Simulation summary

Q: What does HSE06 hybrid DFT give for monoclinic AsAu2PS8 (C2)?
A: The calculated direct band gap is 1.671 eV.

Task: estimate the HSE06 hybrid DFT result for Mg2BeS3 (Cc) (+4.5% shear strain between [010] and [001]).
Answer: calculated direct band gap 4.626 eV

Task: estimate the mTASK result for Mg2SeTe (I-42d) (+2.4% biaxial strain in the (001) plane).
Answer: calculated direct band gap 4.862 eV

Task: estimate the HSE06 hybrid DFT result for trigonal CdTe5Zn4 (P3m1).
Answer: calculated direct band gap 1.851 eV

Q: What does DFT (PBEsol) give for trigonal AlCNSi (P3m1) (+3% biaxial (11-20) strain at constant perpendicular cell length)?
A: The calculated direct band gap is 3.413 eV.

Q: What does DD-r²SCANH give for AlB2N3 (P63mc) (at 12 GPa)?
A: The calculated direct band gap is 7.455 eV.

Q: What does HSE06 hybrid DFT give for Zn3S2Se (P31m)?
A: The calculated direct band gap is 2.994 eV.

Task: estimate the RS-DDH result for tetragonal S4Sc2Sr (I422) (lattice fixed to that of SrAl2S4).
Answer: calculated direct band gap 2.825 eV

Task: estimate the r²SCANh result for CaSb2SnO6 (R3).
Answer: calculated direct band gap 4.310 eV

Task: estimate the HSE06 hybrid DFT result for monoclinic Mg3O4V (P2/c) (-3.6% biaxial (100) strain at constant perpendicular cell length).
Answer: calculated direct band gap 3.928 eV, highest spin magnetic moment among all atomic sites 2.270 μB and mean in-plane stress (negative in compression) -17.80 GPa

Task: estimate the DD-r²SCANH result for rhombohedral Cd4S2Se3Zn (R3m).
Answer: calculated direct band gap 1.963 eV

Q: What does HSE06 hybrid DFT give for monoclinic S3Te2Zn5 (C2)?
A: The calculated direct band gap is 2.471 eV.

Task: estimate the r²SCAN+rVV10 result for B1 InN (uniaxial ε_[111] = +1%, ε⊥ = 0).
Answer: calculated direct band gap 1.176 eV
Measurements on unstrained InN (P63mc) find a band gap of 0.7 eV (approximate).

Q: What does HSE06 hybrid DFT give for tetragonal Ge2Si (I41/amd) ((110) plane strained biaxially by +2%)?
A: The calculated direct band gap is 1.045 eV.

Task: estimate the HSE06 hybrid DFT result for KVBr6 (C2/m).
Answer: calculated direct band gap 1.409 eV

Q: What does DD-RSH-CAM give for CdGeP2 chalcopyrite (uniaxially strained by -0.5% along [001])?
A: The calculated direct band gap is 1.649 eV.
As measured, unstrained CdGeP2 (I-42d) has a band gap of 1.8 eV.

Task: estimate the HSE06 hybrid DFT result for wurtzite-derived N3PZn2.
Answer: calculated direct band gap 4.991 eV

Q: What does DFT-LDA give for tetragonal GeLi2PbS4 (I-42m) (uniaxially strained by -2.4% along [001])?
A: The calculated direct band gap is 2.224 eV.

Task: estimate the LAK result for fergusonite LuNbO4 (C2/c) ((001) plane strained biaxially by +1%).
Answer: calculated direct band gap 4.384 eV

Task: estimate the DSH result for rhombohedral BiI6InRb2 (R3) (pressurized to 4 GPa).
Answer: calculated direct band gap 1.907 eV

Q: What does r2SCAN meta-GGA give for rhombohedral Be3Te5Zn2 (R3m)?
A: The calculated direct band gap is 2.637 eV.

Q: What does WC give for Pb4SSe2Te (P4/mmm) (+1% biaxial strain in the (001) plane, other dimensions held)?
A: The calculated direct band gap is 0.153 eV.

Task: estimate the DD-RSH-CAM result for trigonal SSeSn (P3m1).
Answer: calculated direct band gap 1.980 eV

Task: estimate the DFT (PBEsol) result for orthorhombic AsGa3InP3 (Amm2) (uniaxially strained by +0.5% along [001]).
Answer: calculated direct band gap 0.825 eV

Task: estimate the HSE06 hybrid DFT result for CdO (R3m) (-1% uniaxial strain along [0001]).
Answer: calculated direct band gap 1.072 eV, strain energy per atom 0.355 meV atom⁻¹ and longitudinal stress in uniaxial tension (+) or compression (−) -0.685 GPa
As measured, unstrained CdO (rock salt, Fm-3m) has a smallest direct gap of 2.3 eV.

Task: estimate the HSE06 hybrid DFT result for rhombohedral Al6As3GaP4 (R3m).
Answer: calculated direct band gap 2.490 eV

Q: What does GLLB-SC give for wakefieldite (O4VY) ((001) plane strained biaxially by -3%)?
A: The calculated direct band gap is 4.916 eV.
Experiment gives unstrained O4VY (I41/amd) a band gap of 3.7 eV (phosphor host, Eu activated).

Task: estimate the GW (G0W0@HSE06) result for monoclinic Mg3Se3TeZn (Pm).
Answer: calculated direct band gap 3.593 eV

Task: estimate the WC result for Sc3AlN4 (Pm-3m) (+4.5% biaxial strain in the (001) plane, other dimensions held).
Answer: calculated direct band gap 0.359 eV

Task: estimate the HSE06 hybrid DFT result for Al5AsSb4 (R3m) (at 1.5 GPa).
Answer: calculated direct band gap 1.169 eV

Q: What does HSE06 hybrid DFT give for Ga2B4As3Sb3 (P3m1)?
A: The calculated direct band gap is 0.861 eV and the hole conductivity effective mass (directional harmonic mean) is 0.208 m_0.

Q: What does HSE06 hybrid DFT give for monoclinic PRuSe (P21/c) (lattice fixed to that of RuAsSe)?
A: The calculated direct band gap is 1.381 eV.